First-principles data

With r²SCAN+rVV10, we obtain for Ge(111) with one H on every top Ge atom after H→Cl exchange of 2.4 per nm² (1.25 nm² surface cell) (remark: this method missed its lab check on level shifts) a vacuum level offset between the modified and unmodified surfaces (modified minus unmodified), referenced to the bulk-like region of the slab of 0.85 eV.
With r²SCAN+rVV10, we obtain for a rearranged form of hydroxylated tetragonal SrTiO3(001), SrO-ended, with OH that bridge two Sr and lattice OH, after adsorbing 3.3 HCl per nm² (1.21 nm² cell) (remark: a rebuilt layer, which a real surface needn't reach) a vacuum level offset between the modified and unmodified surfaces (modified minus unmodified), referenced to the bulk-like region of the slab of 1.46 eV.
Calculations on initially bare α-quartz SiO2(0001), closed by siloxane bridges, after replacing 0.7 O per nm² by S (1.44 nm² surface cell) with rev-vdW-DF2//r²SCAN+rVV10 yield a vacuum level offset between the modified and unmodified surfaces (modified minus unmodified), referenced to the bulk-like region of the slab of -0.03 eV.
Calculations on the originally adsorbate-free (001) facet of anatase TiO2 after an uptake of 10.9 HCl per nm² (1.28 nm² surface cell) with HSE06//r²SCAN+rVV10 (remark: a rebuilt layer, which a real surface needn't reach; the starting surface has a lower form) yield a vacuum level offset between the modified and unmodified surfaces (modified minus unmodified), referenced to the bulk-like region of the slab of 1.34 eV.